| compound | symmetry | case | theory | theoretical band-gap energy [eV] | observed |
|---|---|---|---|---|---|
| Sc6BiSe3 | P21/m | - | DFT (r2SCAN) | 0.00 | - |
| HfTi2C2N (11-20) | P3m1 | 9.3 Å film | DFT (r2SCAN) | 0.00 | - |
| Ga3AlAs4 | Fmm2 | - | DFT-PBEsol | 0.78 | Ga0.75Al0.25As (alloy, F-43m): band gap = 1.81 eV (film, 300 K, direct, reflectivity) |
| Ti5Ru3 | P4/mmm | (110) surface, 4.3 Å film | SOGGA | 0.00 | - |